uncovered (110) face of tungsten, surface W atom (bonded to 10 W, and to Si and Cl of the adsorbate; 0.1 Å above the adsorbate-free surface's top heavy atom; one of 2 alike) beside reacted SiH2Cl2 (split into SiH2 (on W) and 2 × Cl (on W)), 0.88 nm⁻² coverage | RPBE ΔSCF on r²SCAN+rVV10 geometries (remark: its lab check passed, but had no case like this; other products may be lower) | BE(W 4f7/2) relative to the Fermi edge with single-line experimental calibration 31.30 eV | W 4f7/2 core-level shift with respect to the substrate line -0.09 eV